Calculated properties

* Pd12AgBi3 (P4/mmm): r²SCAN volume 16.8 Å³ per atom
* Ta16CdC8As7 (P-6m2, no. 187): r²SCAN volume 14.3 Å³ per atom
* Nd4Rh7Bi6 (Im-3m, no. 229): r²SCAN volume 21.9 Å³ per atom
* Pb8Ti7SnO24 (Pm-3m, no. 221): HSE volume 12.2 Å³ per atom
* In(CH2N2)(CH3PO3N2)(CH5PO3N2)2(OH)·2H2O (P1, no. 1): HSE06+D3 volume 9.2 Å³ per atom
* La2Ni4AgGe3 (P-4m2): r²SCAN volume 17.4 Å³ per atom
* Bi7AuGe8Te20 (Cm, no. 8): r2SCAN+rVV10 volume 31.0 Å³ per atom
* Al2BiP (I-42d): HSE volume 25.4 Å³ per atom